{"formula": "non-crystalline SiO₂–Al₂O₃ (85.7 mol% SiO₂, 14.3 mol% Al₂O₃)", "xc": "r²SCAN+rVV10", "remark": "a learned potential made the glass", "minimum thermal conductivity at 300 K (Cahill-Pohl model) [W/m·K]": 1.1, "Cahill-Pohl lower limit to the thermal conductivity at high T [W/m·K]": 1.2, "longitudinal sound velocity [km s⁻¹]": 5.92, "vT [km s⁻¹]": 3.56}
{"formula": "non-crystalline B₃₉H₃₅N₂₆ (2.630 g/cc)", "xc": "r²SCAN+rVV10", "remark": "a learned potential made the glass; the glass is under strong stress; this method failed its lab check; its conductivities tend to be low", "κAF at 600 K [W/m·K]": 2.62}
{"formula": "non-crystalline O₆₀Ga₄₀", "case": "iron on the gallium site, mean over sites", "xc": "DFT (r2SCAN)", "remark": "the same calculation in HSE06 failed its lab check; a learned potential made the glass", "donor level (1+/0) above Ev [eV]": 0.66, "acceptor ionization energy (0/1−) [eV]": 2.76}
{"formula": "non-crystalline ZnO-Ga₂O₃-In₂O₃ (molar ratio 55.1:25.4:19.6)", "xc": "r²SCAN+rVV10", "remark": "a learned potential made the glass", "cv (harmonic, 100 K) [J g⁻¹ K⁻¹]": 0.202, "cv (harmonic, 150 K) [J g⁻¹ K⁻¹]": 0.291, "cv (harmonic, 200 K) [J g⁻¹ K⁻¹]": 0.358, "cv (harmonic, 250 K) [J g⁻¹ K⁻¹]": 0.408, "cv (harmonic, 300 K) [J g⁻¹ K⁻¹]": 0.444, "cv (harmonic, 400 K) [J g⁻¹ K⁻¹]": 0.489}
{"formula": "amorphous Sb40Ge25Te35", "xc": "r²SCAN+rVV10", "remark": "a learned potential made the glass", "cv (harmonic, 100 K) [J g⁻¹ K⁻¹]": 0.178, "cv (harmonic, 150 K) [J g⁻¹ K⁻¹]": 0.200, "cv (harmonic, 200 K) [J g⁻¹ K⁻¹]": 0.210, "cv (harmonic, 250 K) [J g⁻¹ K⁻¹]": 0.215, "cv (harmonic, 300 K) [J g⁻¹ K⁻¹]": 0.217, "cv (harmonic, 400 K) [J g⁻¹ K⁻¹]": 0.220}
{"formula": "non-crystalline SiO₂–Al₂O₃–P₂O₅ (67.5 mol% SiO₂, 25.2 mol% Al₂O₃, 7.3 mol% P₂O₅)", "xc": "DFT (r2SCAN)", "remark": "a learned potential made the glass", "DC dielectric constant": 5.143}
{"formula": "non-crystalline Y₂O₃–HfO₂–ZrO₂–SiO₂ (37.9 mol% Y₂O₃, 27.6 mol% HfO₂, 27.6 mol% ZrO₂, 6.9 mol% SiO₂)", "xc": "r²SCAN+rVV10", "remark": "a learned potential made the glass", "minimum thermal conductivity at 300 K (Cahill-Pohl model) [W/m·K]": 0.94, "Cahill-Pohl lower limit to the thermal conductivity at high T [W/m·K]": 1.1, "longitudinal sound velocity [km s⁻¹]": 5.28, "vT [km s⁻¹]": 2.72}
{"formula": "amorphous Si88P12 oxide", "xc": "DFT (r2SCAN)", "remark": "a learned potential made the glass", "DC dielectric constant": 4.110}